Computed values

With PBE, we obtain for rhombohedral MoSn3S7Te in R3m, no. 160 a V/N of 25.2 Å^3/atom.
With PET-OMAD-S (machine-learned potential), we obtain for monoclinic Hf3Zr3N4 in C2/m, no. 12 a V/N of 13.9 Å^3/atom.